{"formula": "ordered Cd0.5Mg0.5S0.5Te0.5", "sg": "R3m", "case": "+1% (10-10) biaxial strain", "xc": "PBE", "remark": "doubtful", "ε_∞ (isotropic average)": 6.366, "long-wavelength refractive index n_∞ averaged over polarisation directions": 2.523}
{"formula": "CaHI", "sg": "P63/mmc", "xc": "LDA", "ε_∞ (isotropic average)": 5.198}
{"formula": "ordered Cd0.5Zn0.5Se0.5Te0.5", "sg": "R3m", "xc": "PBEsol", "remark": "doubtful", "ε_∞ (isotropic average)": 8.703, "long-wavelength refractive index n_∞ averaged over polarisation directions": 2.950}
{"formula": "wurtzite BP", "sg": "P63mc", "case": "+2% biaxial strain in the (0001) plane", "xc": "PBEsol+D3(BJ)", "ε_∞ (isotropic average)": 9.287, "measured": "unstrained BP (zincblende, F-43m): electronic permittivity 8.6"}
{"formula": "ScInN2", "sg": "P4/mmm", "xc": "PBEsol", "remark": "doubtful", "ε_∞ (isotropic average)": 10.83, "long-wavelength refractive index n_∞ averaged over polarisation directions": 3.291}
{"formula": "ordered In0.5Al0.5BN2", "sg": "P3m1", "xc": "PBEsol", "remark": "doubtful", "ε_∞ (isotropic average)": 6.419, "long-wavelength refractive index n_∞ averaged over polarisation directions": 2.534}
{"formula": "ordered W0.5Mo0.5SeTe", "sg": "P-6m2", "case": "-2.25% (0001) biaxial strain", "xc": "PBE+D3(BJ)", "remark": "doubtful", "ε_∞ (isotropic average)": 17.31}
{"formula": "sphalerite ZnTe", "case": "+3.6% (001) biaxial strain", "xc": "PBE", "remark": "doubtful", "ε_∞ (isotropic average)": 9.506, "measured": "unstrained ZnTe (zincblende, F-43m): electronic permittivity 7.3"}
{"formula": "ordered Sn0.5Ge0.25Si0.25O2", "sg": "Cmmm", "case": "uniaxial strain ∥ [001]: +2.4%, transverse dimensions constant", "xc": "PBEsol", "remark": "doubtful", "ε_∞ (isotropic average)": 4.575, "long-wavelength refractive index n_∞ averaged over polarisation directions": 2.139}
{"formula": "ordered SnS1.5Se0.5", "sg": "P3m1", "case": "pressure: 0.5 GPa", "xc": "PBE+D3(BJ)", "remark": "doubtful", "ε_∞ (isotropic average)": 9.420}
{"formula": "MgCdZnSe3", "sg": "P3m1", "case": "on the lattice of MgCdZnS3", "xc": "PBE", "ε_∞ (isotropic average)": 6.219, "long-wavelength refractive index n_∞ averaged over polarisation directions": 2.494}
{"formula": "ordered In0.4Ga0.2Al0.4P", "sg": "R3m", "case": "uniaxial strain ∥ [1-100]: +3.6%, transverse dimensions constant", "xc": "r²SCAN", "remark": "doubtful", "ε_∞ (isotropic average)": 8.815, "long-wavelength refractive index n_∞ averaged over polarisation directions": 2.969}
{"formula": "β-Mg3As2", "sg": "P-3m1", "case": "+1% (10-10) biaxial strain", "xc": "PBEsol", "remark": "doubtful", "ε_∞ (isotropic average)": 11.26, "long-wavelength refractive index n_∞ averaged over polarisation directions": 3.356}
{"formula": "zinc blende BeS", "sg": "F-43m", "xc": "PBE", "ε_∞ (isotropic average)": 5.261, "long-wavelength refractive index n_∞ averaged over polarisation directions": 2.294, "birefringence (n_e − n_o)": 0.000}